Simulation summary

AlWO4 [Cmmm] by r²SCAN -> wavenumber of the lowest-lying optical phonon at the Brillouin zone centre (negative if imaginary) 159.9 1/cm
GaTi4N2S [P-6m2] by HSE06 -> V/N 12 Å3/atom
BiNa3S4 [I-42m] by GGA-PBEsol -> elastic stiffness coefficient c33 21.78 GPa, elastic stiffness coefficient c44 7.61 GPa, νH 0.401, polycrystalline longitudinal sound velocity 3.135 km/s, transverse elastic wave velocity in the polycrystal 1.275 km/s, Debye temperature ΘD from the average sound velocity 139.1 K
ordered Zn0.2Cd0.8S0.4Se0.6 [R3m], biaxially strained by +2% in the (0001) plane by r2SCAN+rVV10 -> elastic strain energy 5.701 meV atom⁻¹, mean in-plane stress σ∥ (positive = tensile) 1.743 GPa
ordered W0.25Mo0.75N [Cmm2] by PBEsol+SOC -> D(E) averaged from about 0.2 eV below to about 0.2 eV above EF 0.538 states/eV per atom
SnPbZnMgS4 [P2/m], uniaxial strain ∥ [010]: +1.2% by HSE06 -> computed band gap 0.5 eV
InSbO3 [R3m] by HSE06 -> computed band gap 4.2 eV
Al2RuCu [Fm-3m] by r2SCAN+rVV10 -> V/N 13 Å3/atom
GeSi2 [I-4m2], uniaxial strain ∥ [001]: -2.4% by PBEsol on HSE06 bands + spin-orbit coupling -> μh (300 K, directional average) 8190 cm²/Vs, hole mobility along the stress direction at 300 K 8903 cm²/Vs, μp (⊥ stress, avg., 300 K) 7833 cm²/Vs
SnLiP [R-3m], lattice fixed to that of LiSnAs by r²SCAN -> nearest-neighbor distance averaged over all atoms 2.669 Å, mean distance between the phosphorus site and the 7 closest atoms 2.688 Å
GaMnInF6 [P312], biaxially strained by +1.5% in the (0001) plane by r²SCAN -> wavenumber of the lowest-lying optical phonon at the Brillouin zone centre (negative if imaginary) 52.63 1/cm
Hf4N [Cmmm], lattice fixed to that of Ti4N by MACE-MPA-0 (machine-learned potential) -> wavenumber of the lowest-lying optical phonon at the Brillouin zone centre (negative if imaginary) -45.70 1/cm
Cd2ZnHgTe4 [Pm] by OFR2 -> formation enthalpy -0.4 eV atom⁻¹
PbBa2F6 [Immm] by HSE06 (remark: without LO-TO splitting) -> maximum zone-center phonon frequency (no LO-TO splitting) 307 1/cm
HfW2O8 [P-3m1], +0.8% biaxial strain in the (0001) plane by r2SCAN+D3(BJ)-ATM+SOC -> elastic strain energy 0.782 meV atom⁻¹, mean in-plane stress σ∥ (positive = tensile) 0.972 GPa
InPd5 [Cmmm] by r²SCAN -> V/N 16 Å3/atom
PbClBr [P4/nmm] by LDA -> computed band gap 2.5 eV
Cd2Hg2SeTe3 [Pmm2] by r²SCAN -> wavenumber of the lowest-lying optical phonon at the Brillouin zone centre (negative if imaginary) 21.63 1/cm, directionally averaged lattice thermal conductivity κL at 300 K 0.957 W/m·K, average κL at 300 K (isotopically pure) 0.960 W/m·K
stannite-type CdCu2GeTe4, uniaxial strain ∥ [001]: -1.6% by r2SCAN+D3(BJ)-ATM -> V/N 28 Å3/atom
CdAuCs2I [P4/nmm], at p = 6 GPa by GGA-PBEsol (remark: without LO-TO splitting) -> maximum zone-center phonon frequency (no LO-TO splitting) 138 1/cm
La4N2Te3 [C2/c], lattice fixed to that of La4N2Se3 by HSE06 -> nearest-neighbor distance averaged over all atoms 2.580 Å, average first-shell bond length around the Te site 3.471 Å
ordered In0.4Ga0.6As0.8Sb0.2 [R3m], biaxially strained by +2% in the (0001) plane by r2SCAN+SOC -> computed band gap 0.0 eV
Ag2Li2KNBr2 [R-3m] by r²SCAN -> crystallographic density Dx 4.547 g cm⁻³, nearest-neighbor distance averaged over all atoms 2.477 Å, lattice parameter a 3.886 Å, cell length c 37.07 Å, ⟨dNN⟩ for Li 2.253 Å, ⟨dNN⟩ for Ag 2.124 Å
CdSr2P2 [P3m1] by GGA-PBEsol (remark: doubtful) -> directionally averaged hole effective mass (harmonic mean) 0.478 m_e
Pb3CdS2Se2 [Pmm2] by HSE06 -> V/N 26 Å3/atom
L21 Co2MnGe, under uniaxial strain of +1.6% in the [111] direction, other dimensions fixed by MACE-MPA-0 (machine-learned potential) -> elastic strain energy 3.276 meV atom⁻¹, σ_uniaxial (tensile > 0) 5.392 GPa
ordered HfTa1.5Nb0.5N3 [P-6m2] by r²SCAN -> D(E) averaged from about 0.4 eV below to about 0.4 eV above EF 0.263 states/eV per atom
Y2CS [R-3m] by rev-vdW-DF2 -> V/N 19 Å3/atom
rock-salt ZrN, uniaxial strain ∥ [111]: +3% by r²SCAN -> resistivity–mean free path product in the basal plane 7.055 10⁻¹⁶ Ω m², ρ0λ along c 7.014 10⁻¹⁶ Ω m², elastic strain energy 11.15 meV atom⁻¹, σ_uniaxial (tensile > 0) 9.943 GPa
SrCa2Au3 [P4/mmm] by HSE06 -> K0 44 GPa
SnSe2 [I-42d], uniaxial strain ∥ [110]: -3% by HSE06 -> mean transverse strain ε_trans 0.647 %
ScYLa2O6 [P-6m2] by HSE06 -> V/N 20 Å3/atom